When one triplet O2 molecule in hydrogenated amorphous silicon nitride (SiN:H) with 20% H (modelled as Si44N62H26) (at one cell's bottleneck, in a ring of 8 Si and 8 N atoms, centred 1.37 Å from the nearest atom of the undisturbed glass, closest contact O to H 1.90 Å, at the transition state) is calculated with r2SCAN+rVV10 (remark: the glass is a bond-switching model; the search can miss sites where the gas takes an electron or reacts; for the intact gas, which may also react with the glass), the rigid-host harmonic ω_max of the guest is 1470 1/cm, the ω_harm of the guest (2nd highest mode, fixed host) is 360 1/cm, the harmonic wavenumber ν̃ of the 3rd highest guest mode in a rigid glass matrix is 290 1/cm, the harmonic vibrational frequency of the guest's 4th highest mode with the glass atoms frozen is 220 1/cm and the harmonic vibrational frequency of the guest's 5th highest mode with the glass atoms frozen is 200 1/cm.

We ran r2SCAN+rVV10 on one Xe atom in PSG with a 1:8 P:Si atomic ratio (modeled as Si32P4O74) (at the transition state in the bottleneck of one simulation cell, within a ring of 8 Si and 8 O, centered 1.81 Å from the nearest atom of the unperturbed glass, shortest contact Xe···O 2.74 Å) (remark: the glass is a bond-switching model) and found that its rigid-host harmonic ω_max of the guest is 160 1/cm and its ω_harm of the guest (2nd highest mode, fixed host) is 100 1/cm.

We ran r2SCAN+rVV10 on one He atom in a-BN with sp² hybridization (transition state at the bottleneck of one cell, ring of 8 B and 8 N atoms, centered 2.03 Å from the nearest atom of the unperturbed glass, shortest He–B distance 2.17 Å) (remark: the glass is a bond-switching model) and found that its rigid-host harmonic ω_max of the guest is 550 1/cm and its ω_harm of the guest (2nd highest mode, fixed host) is 250 1/cm.

When one triplet O2 molecule in organosilicate glass (SiCOH) with one methyl group to three Si (modelled as Si30C10O55H30) (at one cell's lowest site, centred 2.56 Å from the nearest atom of the undisturbed glass, closest contact O to H 2.65 Å, at rest) is calculated with r2SCAN+rVV10 (remark: the glass is a bond-switching model; the search can miss sites where the gas takes an electron or reacts), the rigid-host harmonic ω_max of the guest is 1630 1/cm, the ω_harm of the guest (2nd highest mode, fixed host) is 70 1/cm, the harmonic wavenumber ν̃ of the 3rd highest guest mode in a rigid glass matrix is 70 1/cm, the harmonic vibrational frequency of the guest's 4th highest mode with the glass atoms frozen is 60 1/cm and the harmonic vibrational frequency of the guest's 5th highest mode with the glass atoms frozen is 40 1/cm.

We ran r2SCAN+rVV10 on one N2 molecule in organosilica glass (SiCOH) with Si:CH3 = 3:2 (model composition Si27C18O45H54) (transition-state structure in one cell's limiting constriction, whose centre lies 2.03 Å from the nearest atom of the undistorted network, shortest contact 2.57 Å from guest N to host H) (remark: the glass is a bond-switching model; what the saddle joins is unconfirmed; one of the path's saddles is unconfirmed, so the barrier may be too low; the top is approximate, as no saddle converged) and found that its rigid-host harmonic ω_max of the guest is 2490 1/cm, its ω_harm of the guest (2nd highest mode, fixed host) is 150 1/cm, its harmonic wavenumber ν̃ of the 3rd highest guest mode in a rigid glass matrix is 110 1/cm, its harmonic vibrational frequency of the guest's 4th highest mode with the glass atoms frozen is 80 1/cm and its harmonic vibrational frequency of the guest's 5th highest mode with the glass atoms frozen is 70 1/cm.

We ran r2SCAN+rVV10 on one He atom in organosilicate glass (SiCOH) with 25% of the bridging O atoms replaced by CH2 (Si32C16O48H32 supercell) (transition state at the bottleneck of one cell, in a ring of 7 Si, 1 C and 6 O atoms, centered 2.03 Å from the nearest atom of the unperturbed glass, shortest contact He–O 2.25 Å) (remark: the glass is a bond-switching model) and found that its rigid-host harmonic ω_max of the guest is 510 1/cm and its ω_harm of the guest (2nd highest mode, fixed host) is 230 1/cm.

We ran r2SCAN+rVV10 on one Ne atom in amorphous SiO2 of low density (at one cell's lowest site, centred 3.05 Å from the nearest atom of the undisturbed glass, closest contact Ne to O 3.06 Å, at rest) (remark: the glass is a bond-switching model) and found that its rigid-host harmonic ω_max of the guest is 50 1/cm, its ω_harm of the guest (2nd highest mode, fixed host) is 50 1/cm and its harmonic wavenumber ν̃ of the 3rd highest guest mode in a rigid glass matrix is 30 1/cm.

We ran r2SCAN+rVV10 on one H2O molecule in hydrogenated amorphous silicon carbide (SiC:H) with 42% H (modelled as Si40C44H60) (at one cell's lowest site, centred 2.12 Å from the nearest atom of the undisturbed glass, closest contact H to H 1.82 Å, at rest) (remark: the glass is a bond-switching model) and found that its harmonic vibrational frequency of the guest's 7th highest mode with the glass atoms frozen is 210 1/cm, its harmonic vibrational frequency of the guest's 8th highest mode with the glass atoms frozen is 170 1/cm and its harmonic vibrational frequency of the guest's 9th highest mode with the glass atoms frozen is 130 1/cm.